Relaxed structures from a DFT study of an ordered monolayer of the thiol C2H6S (R-SH → RS* + ½ H2, R = ethyl) on bare Ir(111)

They can include metastable forms, forms that only their symmetry keeps from distorting, and reference structures, such as a clean host or a free molecule. Many lattices were held, and may come from another functional. Learned potentials proposed many of the starting structures, and made any amorphous part.

A slab (2 C, 5 H, 12 Ir and 1 S atoms), relaxed in rev-vdW-DF2 with the first 6 atoms held:
20
Lattice="-4.0664 -2.3477 0 0 -4.6954 0 0 0 30" pbc="T T F"
Ir -2.711 -3.13 1
Ir 0 -3.13 1
Ir -1.355 -0.783 1
Ir -1.355 -3.913 3.213
Ir -2.711 -1.565 3.213
Ir 0 -1.565 3.213
Ir -2.706 -4.696 5.402
Ir -4.054 -2.36 5.448
Ir -1.358 -2.333 5.448
Ir -4.051 -5.471 7.573
Ir -2.706 -3.128 7.707
Ir -1.345 -0.785 7.708
S -2.167 -4.387 9.618
H -0.779 -2.583 10.468
H -4.018 -6.511 10.577
C -0.902 -3.637 10.754
C -1.401 -3.796 12.185
H -2.367 -3.285 12.331
H -1.536 -4.858 12.449
H -0.675 -3.359 12.891

A slab (2 C, 5 H, 12 Ir and 1 S atoms), relaxed in rev-vdW-DF2 with the first 6 atoms held:
20
Lattice="-4.0664 -2.3477 0 0 -4.6954 0 0 0 30" pbc="T T F"
Ir -2.711 -3.13 1
Ir 0 -3.13 1
Ir -1.355 -0.783 1
Ir -1.355 -3.913 3.213
Ir -2.711 -1.565 3.213
Ir 0 -1.565 3.213
Ir -2.697 -4.703 5.446
Ir -4.063 -2.36 5.407
Ir -1.368 -2.359 5.444
Ir -4.065 -5.497 7.573
Ir -1.351 -5.463 7.708
Ir -2.708 -3.118 7.708
S -4.058 -3.41 9.603
H -0.01 -3.415 10.278
C -3.991 -6.715 10.816
H -2.981 -2.086 11.254
H -2.015 -4.476 11.378
C -1.023 -4.53 11.854
H -0.947 -0.797 12.387
H -0.956 -3.723 12.604

A slab (4 C, 10 H, 28 Ir and 2 S atoms), relaxed in rev-vdW-DF2 with the first 14 atoms held:
44
Lattice="-9.4882 -2.3477 0 0 -4.6954 0 0 0 30" pbc="T T F"
Ir -6.777 -5.478 1
Ir -4.066 -5.478 1
Ir -8.133 -3.13 1
Ir -5.422 -3.13 1
Ir -2.711 -3.13 1
Ir 0 -3.13 1
Ir -1.355 -0.783 1
Ir -8.133 -6.261 3.213
Ir -6.777 -3.913 3.213
Ir -4.066 -3.913 3.213
Ir -1.355 -3.913 3.213
Ir -5.422 -1.565 3.213
Ir -2.711 -1.565 3.213
Ir 0 -1.565 3.213
Ir -8.14 -4.688 5.448
Ir -5.427 -4.694 5.412
Ir -2.718 -4.696 5.419
Ir -1.347 -2.354 5.415
Ir -9.483 -2.346 5.412
Ir -4.076 -2.334 5.443
Ir -6.776 -2.356 5.454
Ir -6.773 -5.477 7.58
Ir -2.681 -3.104 7.575
Ir -1.384 -0.814 7.592
Ir -4.052 -5.474 7.714
Ir -8.132 -3.127 7.714
Ir -5.422 -3.134 7.719
Ir -0.022 -3.137 7.71
S -9.085 -6.794 9.603
S -4.815 -4.367 9.631
H -2.755 -3.079 9.974
H -7.191 -5.358 10.146
C -3.468 -3.603 10.642
C -7.913 -5.933 10.748
H -2.268 -0.699 10.829
H -6.621 -2.94 11.091
H -8.553 -5.217 11.293
H -3.98 -2.843 11.257
C -2.778 -4.667 11.479
C -7.23 -2.23 11.672
H -3.496 -5.204 12.122
H -2.02 -4.2 12.13
H -7.962 -2.803 12.265
H -6.568 -1.697 12.375

A slab (4 C, 10 H, 28 Ir and 2 S atoms), relaxed in rev-vdW-DF2 with the first 14 atoms held:
44
Lattice="-9.4882 -2.3477 0 0 -4.6954 0 0 0 30" pbc="T T F"
Ir -6.777 -5.478 1
Ir -4.066 -5.478 1
Ir -8.133 -3.13 1
Ir -5.422 -3.13 1
Ir -2.711 -3.13 1
Ir 0 -3.13 1
Ir -1.355 -0.783 1
Ir -8.133 -6.261 3.213
Ir -6.777 -3.913 3.213
Ir -4.066 -3.913 3.213
Ir -1.355 -3.913 3.213
Ir -5.422 -1.565 3.213
Ir -2.711 -1.565 3.213
Ir 0 -1.565 3.213
Ir -8.131 -4.684 5.438
Ir -5.435 -4.704 5.425
Ir -6.784 -2.345 5.423
Ir -4.061 -2.349 5.424
Ir -1.358 -2.345 5.404
Ir -0.007 -0.004 5.436
Ir -2.706 -4.68 5.45
Ir -4.098 -5.456 7.59
Ir -5.396 -3.161 7.596
Ir -0.006 -3.128 7.57
Ir -6.754 -5.491 7.725
Ir -8.123 -3.131 7.691
Ir -2.721 -3.124 7.729
Ir -1.356 -0.788 7.695
S -7.697 -6.539 9.602
S -1.805 -2.057 9.613
H -3.764 -5.38 10.109
H -5.756 -3.234 10.128
C -6.468 -2.647 10.737
C -3.05 -1.26 10.73
H -7.777 -4.305 11.24
H -1.766 -4.279 11.239
H -3.587 -2.098 11.205
H -5.928 -1.811 11.213
C -2.321 -5.086 11.744
C -7.221 -3.5 11.746
H -7.941 -2.895 12.321
H -1.603 -0.983 12.334
H -3.041 -4.631 12.445
H -6.516 -3.958 12.461

A slab (4 C, 10 H, 28 Ir and 2 S atoms), relaxed in rev-vdW-DF2 with the first 14 atoms held:
44
Lattice="-5.4218 -4.6954 0 1.3555 -7.0432 0 0 0 30" pbc="T T F"
Ir -4.066 -10.174 1
Ir -2.711 -7.826 1
Ir 0 -7.826 1
Ir -4.066 -5.478 1
Ir -1.355 -5.478 1
Ir -2.711 -3.13 1
Ir 0 -3.13 1
Ir -4.066 -8.608 3.213
Ir -1.355 -8.608 3.213
Ir -2.711 -6.261 3.213
Ir 0 -6.261 3.213
Ir -4.066 -3.913 3.213
Ir -1.355 -3.913 3.213
Ir 0 -1.565 3.213
Ir -1.36 -7.055 5.436
Ir -4.066 -7.045 5.403
Ir 1.348 -7.043 5.419
Ir -2.706 -4.689 5.402
Ir 0.006 -4.687 5.429
Ir -2.728 -9.388 5.458
Ir -1.344 -2.34 5.461
Ir -1.392 -5.45 7.578
Ir -4.033 -5.447 7.592
Ir -2.701 -3.132 7.624
Ir -4.066 -10.209 7.704
Ir -2.72 -7.828 7.682
Ir -0.023 -7.836 7.698
Ir -0.025 -3.142 7.704
S -4.03 -7.314 9.534
S 0.707 -6.733 9.634
H -1.625 -6.263 10.178
H -0.582 -4.869 10.525
C -0.666 -5.961 10.628
H -3.758 -9.434 10.733
C -3.556 -8.386 10.991
H -2.465 -8.269 11.065
H -0.576 -7.531 12.138
C -0.53 -6.432 12.071
H 0.046 -3.283 12.119
C -4.284 -7.888 12.229
H -4.053 -6.828 12.423
H 0.428 -6.113 12.512
H -1.344 -6.015 12.686
H -3.979 -8.47 13.114

A slab (2 C, 5 H, 16 Ir and 1 S atoms), relaxed in rev-vdW-DF2 with the first 8 atoms held:
24
Lattice="2.7109 4.6954 0 -2.7109 4.6954 0 0 0 30" pbc="T T F"
Ir 0 1.565 1
Ir -1.355 3.913 1
Ir 1.355 3.913 1
Ir 0 6.261 1
Ir 0 3.13 3.213
Ir -1.355 5.478 3.213
Ir 1.356 5.478 3.213
Ir 0 7.826 3.213
Ir -2.708 4.696 5.417
Ir -1.354 7.04 5.417
Ir 1.351 7.045 5.432
Ir -0.008 4.699 5.457
Ir 0.041 1.544 7.606
Ir 1.34 3.923 7.586
Ir -1.351 3.913 7.728
Ir 0.006 6.257 7.722
S 0.852 7.33 9.629
H 1.545 3.96 10.044
H -1.77 6.28 10.604
C -0.505 8.031 10.679
C -1.265 6.905 11.36
H 0.011 8.692 11.397
H 0.678 2.624 12.033
H -0.593 6.262 11.953

A slab (2 C, 5 H, 16 Ir and 1 S atoms), relaxed in rev-vdW-DF2 with the first 8 atoms held:
24
Lattice="-5.4218 0 0 0 -4.6954 0 0 0 30" pbc="T T F"
Ir -2.711 -3.13 1
Ir 0 -3.13 1
Ir -4.066 -0.783 1
Ir -1.355 -0.783 1
Ir -4.066 -3.913 3.213
Ir -1.355 -3.913 3.213
Ir -2.711 -1.565 3.213
Ir 0 -1.565 3.213
Ir -0.002 -4.693 5.42
Ir -4.074 -2.355 5.423
Ir -1.348 -2.34 5.443
Ir -2.703 -0.005 5.42
Ir -2.743 -3.112 7.581
Ir -4.039 -0.812 7.597
Ir -5.414 -3.135 7.704
Ir -1.358 -0.779 7.699
S -0.525 -4.4 9.611
H -2.543 -3.056 9.963
C -1.866 -3.629 10.63
H -3.141 -0.681 10.727
H -1.34 -2.91 11.28
C -2.623 -4.687 11.414
H -3.382 -4.205 12.052
H -1.951 -0.576 12.063

A slab (2 C, 5 H, 16 Ir and 1 S atoms), relaxed in rev-vdW-DF2 with the first 8 atoms held:
24
Lattice="-5.4218 0 0 0 -4.6954 0 0 0 30" pbc="T T F"
Ir -2.711 -3.13 1
Ir 0 -3.13 1
Ir -4.066 -0.783 1
Ir -1.355 -0.783 1
Ir -4.066 -3.913 3.213
Ir -1.355 -3.913 3.213
Ir -2.711 -1.565 3.213
Ir 0 -1.565 3.213
Ir -2.707 -4.693 5.419
Ir -4.057 -2.356 5.424
Ir -1.36 -2.338 5.444
Ir -0.005 -0.004 5.42
Ir -5.392 -3.112 7.581
Ir -4.094 -0.811 7.597
Ir -2.723 -3.135 7.7
Ir -1.353 -0.782 7.699
S -2.168 -4.379 9.617
H -5.29 -4.005 10.336
H -0.854 -2.514 10.443
C -0.836 -3.593 10.662
C -1.127 -3.895 12.126
H -1.148 -0.284 12.317
H -2.097 -3.474 12.436
H -0.343 -3.454 12.764
